* ScPd5In2 in I4/mmm: r2SCAN+SOC electronic density of states near the Fermi level (within about 0.4 eV) 0.310 states/eV per atom
* Y11ScPd2Ni2 in Pm, far pair: MACE-MPA-0 (machine-learned potential) binding energy E_b of the defect pair (negative for attraction) -0.084 eV
* Pt4Au5 in I4/mmm, (110) surface, 18.1 Å slab: GGA-PBEsol electronic density of states near the Fermi level (within about 0.2 eV) 0.806 states/eV per atom
* CdSiN2 in I-42d: HISS+SOC calculated bandgap energy 3.80 eV
* BaPdGeSi2 in I4mm, (100) surface, 8.8 Å film: r2SCAN+rVV10 work function Φ 3.67 eV
* Sc4TiO4Se4 in C2/m, (001) surface, 16.2 Å slab: AM05 work function Φ 4.83 eV
* BiGaO3 in R-3, (11-20) surface, 10.3 Å slab: HISS ionization potential (IP) 7.33 eV
* alpha-quartz GeO2 in P3121, (10-11) surface, 13.8 Å film: PBEsol+D3 ionization potential (IP) 7.59 eV
* Cd3Hg2S5 in Imm2: PET-MAD-S 1.6 (machine-learned potential) V/N 25.7 Å³/atom
* Cr3Si-type Ti3Pt, Y substitutional on Pt, 1-in-8 replacement: SOGGA electronic density of states near the Fermi level (within about 0.4 eV) 1.180 states/eV per atom
* BiSb2GaTe6 in Cm, 2D form, 2-layer-thick film: r2SCAN+D3(BJ)-ATM (remark: doubtful) electron affinity 4.41 eV
* Ge2Mg2SeS2Te in Cm: WC directional harmonic mean hole mass ⟨1/m_h*⟩⁻¹ 0.303 m_0
* MgAl2GeO6 in C2/c: DFT-LDA calculated bandgap energy 2.78 eV
* Mg2NiBr6 in C2/m, sheet, 2 layers: r2SCAN+D3(BJ) magnetic moment per atom 0.22 μB per atom
* Pt3Cu7 in C2/m, (010) surface, 7.5 Å slab: optPBE-vdW electronic density of states near the Fermi level (within about 0.2 eV) 0.439 states/eV per atom
* Rh2BiPS2 in P21: SCAN+rVV10 effective mass of electrons 0.39 m_0